DFT results

Crystal, Symmetry, Case, Theory, Remark, Result
Cd₃HgS₄, P3m1, -, PET-OMAD-S (machine-learned potential), -, volume per atom 24.9 Å³/atom
CrMoN₂, P3̄m1, "ordering with P3̄m1 symmetry, 62% of pairs unlike", DFT (PBE), "doubtful: the cells may differ in a second way, such as a distortion that only some of them made, so their differences needn't come from the stated change", density of states within about 0.4 eV of the Fermi energy 0.602 states/eV per atom
Ca₃CdF₈, Cmmm, -3% axial strain in the [001] direction, SevenNet-l3i5 (machine-learned potential), -, ΔE vs. the undeformed cell 3.201 meV per atom; uniaxial stress σ (positive in tension) -2.452 GPa
Al₂PAs, R3m, "+1% (0001) biaxial strain, out-of-plane dimension fixed", SevenNet-l3i5 (machine-learned potential), -, ΔE vs. the undeformed cell 2.507 meV per atom; mean in-plane stress σ∥ (positive = tensile) 1.801 GPa
Sb₂SSeI₂, Pmn2₁, biaxially strained by -3% in the (001) plane, PBE+D3(BJ), -, computed lowest direct bandgap 1.449 eV
Y₆ScInN₈, C2/m, -, SevenNet-l3i5+D3(BJ) (machine-learned potential), -, volume per atom 13.9 Å³/atom
Si₄Ge₃Sn, Cm, +2.4% axial strain in the [010] direction, PET-MAD-S 1.6 (machine-learned potential), -, volume per atom 23.0 Å³/atom
β-brass (CuZn), -, -, rSCAN, without LO-TO splitting, ω_max(Γ) 205 cm-1
InTe, -, "atomically thin sheet, uniaxial ΔL/L0 = +0.5% along the in-plane direction orthogonal to a shortest lattice vector", HSE06@PBE, -, computed bandgap energy 1.89 eV
CoNiSi₄, P4/mmm, "uniaxial ε_[100] = +1.5%, ε⊥ = 0", DFT (PBE), -, computed bandgap energy 0.00 eV
NbAs, I41md, -2.4% biaxial strain in the (001) plane, DFT (PBEsol), -, mean in-plane stress σ∥ (positive = tensile) -7.322 GPa
ScYN2, I41/amd, -, DFT (PBEsol), -, computed bandgap energy 0.00 eV